compound, system, functional, remark, integrated s spin density within the atom's PAW sphere [electrons], p-orbital spin population in the atom's PAW sphere [electrons], on-site d spin population (PAW sphere) [electrons]
amorphous InGaZnO4 cooled from the melt at 3 K/ps, "In atom (neighbours O at 2.06, 2.18, 2.20, 2.27 and 2.29 Å; nearest metal Zn at 2.92 Å; 2.08 Å from the defect) at an O vacancy (charge +1; the missing O was bonded to 2 In and 1 Ga; nearest metals In at 2.0 Å, Ga at 2.0 Å, In at 2.1 Å, Ga at 3.3 Å and Zn at 3.5 Å)", LAK on r2SCAN geometries, a learned potential made the glass; it may ionize in a larger cell; this form is never the stable one in HSE06, 0.028, 0.025, 0.008